DFT results

Calculations on the reaction MoH(EtCp)2* → Mo(EtCp)2* + H* on Mo(110) with optB88-vdW//rev-vdW-DF2 (remark: the same calculation in rev-vdW-DF2 missed its lab check) yield an activation energy from the adsorbed reactant of 0.11 eV.
Calculations on the Σ17 (223)[1-10] symmetric tilt grain boundary in rock-salt MgO with r2SCAN (remark: from thin grains and few k-points, so it can be tenths of an eV off; the two grains' band edges are offset, which narrows the gap) yield a highest occupied level minus bulk valence band maximum of 0.41 eV and an energy of the lowest empty state relative to the bulk conduction-band edge of -1.04 eV.